DFT results

crystal	space group	case	method	remark	result	lab value
InAsS4	-	two-dimensional crystal	r2SCAN+D3(BJ)	doubtful: the average over energy may be far from the value at the Fermi level itself, and can even change the other way	DOS within ~0.2 eV of E_F 0.249 states/eV per atom	-
GeBiSbTe4	-	two-dimensional crystal	HSE06	doubtful	electron affinity χ 4.27 eV	-
NbTaSi4	F222	-	PET-OMat-S (machine-learned potential)	-	E_form -0.51 eV atom⁻¹	-
cubic calcium titanium trioxide	Pm-3m	-	PBE	doubtful	directionally averaged hole effective mass (harmonic mean) 1.160 m_0	-
trigonal Te	P3121	-	r2SCAN+D4	-	bulk modulus K 21 GPa	bulk modulus = 24 GPa
tetragonal Cd2ZnS2Se	I-4m2	(001) biaxial strain, ε = -0.5%	PBEsol	without LO-TO splitting	highest Γ-point phonon frequency 297 cm^-1	-
rhombohedral GaBP2	R3m	ε_[0001] = +0.5%, uniaxial	MACE-MPA-0 (machine-learned potential)	-	cell volume per atom 15.9 Å³ per atom	-
hexagonal phosphorus(III) bromide (PBr3)	P6_3	(0001) biaxial strain, ε = -1%	PBE0	-	calculated minimum direct band gap 4.745 eV	-
wurtzite Si0.5Ge0.5	P6_3mc	ε_[1-100] = -1.5%, uniaxial	HSE06	-	calculated band-gap energy 0.76 eV	Si0.5Ge0.5 (alloy, amorphous): optical gap = 1.45 eV (film, hydrogenated a-Si,Ge:H, about 50 at.% Ge, glow discharge, Tauc plot)
trigonal CdZnSeTe	P3m1	-	GW (G0W0 from PBE)	-	calculated band-gap energy 1.47 eV	-
cubic PdPt3	Pm-3m	-	PBE	without LO-TO splitting	highest Γ-point phonon frequency 197 cm^-1	-
tetragonal ordered InAs0.5Sb0.5	P-4m2	-	PBE	-	E_form -0.15 eV atom⁻¹	-